Simulation summary

formula; symmetry; case; method; surface energy [J/m^2]
ordered SrTe0.2Se0.8(001) surface; I4/m, no. 87; Sr5TeSe4-terminated, with Sr5TeSe4 beneath; r2SCAN+rVV10; 0.48
Ba3Ta2VO9(0001) surface; P-3m1, no. 164; terminated by half a plane of V, with Ba beneath; r2SCAN+U; 1.32
NaNiF3; Pnma; (001) surface, ending in 2 F over F; r2SCAN+U; 0.79
L21 Co2VAl(110) surface; -; Co2VAl-terminated, with Co2VAl beneath; r2SCAN; 2.68
SrIrPdGaSn(100) surface; P4/nmm, no. 129; SrIrPdGaSn-terminated, with SrIrPdGaSn beneath; r2SCAN; 0.98
trigonal Ti2C(10-14) surface; R-3m, no. 166; Ti2C-terminated, with Ti2C beneath; r2SCAN; 2.04
C12H24INaO6(11-20) surface; R-3, no. 148; terminated by half a plane of H6C2, with C beneath; r2SCAN+rVV10; 0.22
Mg2GaVN4; Pmn21; (110) surface, ending in Ga over N; r2SCAN; 1.40
Ba3Te4O11(01-1) surface; P-1, no. 2; O-terminated, with O, half a plane of O, Te and Te beneath; r2SCAN; 0.33
Sb2Se3(0001) surface; R-3c, no. 167; Sb-terminated, with 3 Se beneath; r2SCAN+rVV10; 0.31
CdI2-type SiS2; P-3m1; (0001) surface, ending in S over Si; r2SCAN+rVV10; 0.15
YOF(201) surface; Pnma, no. 62; OF-terminated, with O beneath; r2SCAN; 0.82
RuIn3(100) surface; P4_2/mnm, no. 136; terminated by half a plane of In, with RuIn2 beneath; r2SCAN; 1.25
YMgInTe3(130) surface; Cmcm, no. 63; Mg-terminated, with In beneath; r2SCAN+rVV10; 0.44
Sr2Zr7O16(0001) surface; R-3, no. 148; terminated by 3 O, with 3 Zr beneath; r2SCAN; 1.28
MgBeO2(010) surface; Pna2_1, no. 33; O-terminated, with MgBe beneath; r2SCAN; 1.31
Ba3In(BO3)3(11-20) surface; R-3, no. 148; terminated by half a plane of Ba2O2, with Ba beneath; r2SCAN; 0.82
CeRh2Ge2(101) surface; I4/mmm, no. 139; Ge-terminated, with Rh beneath; r2SCAN; 1.50
Ba2BiAlS5(010) surface; Pnma, no. 62; Ba-terminated, with S beneath; r2SCAN+rVV10; 0.55
Heusler Ru2TiSn; Fm-3m; (100) surface, ending in half a plane of Ru over TiSn; r2SCAN; 2.60
Ti3Sn7O20; Cmmm; (100) surface, ending in 5 O over Ti3Sn7O10; r2SCAN; 1.18
γ-Ge3N4; Fd-3m; (111) surface, ending in half a plane of Ge over Ge and 4 N; r2SCAN; 2.59
YAlSi2(0001) surface; P-3m1, no. 164; Al-terminated, with Si beneath; r2SCAN; 0.79
ordered BaTe0.2Se0.8(010) surface; Immm, no. 71; Ba5TeSe4-terminated, with Ba5TeSe4 beneath; r2SCAN+rVV10; 0.41